{"compound": "the first intermediate in the aqueous oxidation of the Al-As bond of AlCl2(H2O)-AsH2 (a cluster model of AlAs) by H2O2", "system": "3 further explicit waters, etchant at 1 mol/L, multistep oxidation; at this point: with the bond whole and no new group other than water on the metal", "method": "ωB97M-V/SMD//B3LYP-D4", "WBI(Al–As_leaving)": 0.37, "partial charge on the central Al from IAO population analysis [e]": 1.12, "IAO charge on the leaving As [e]": 0.26}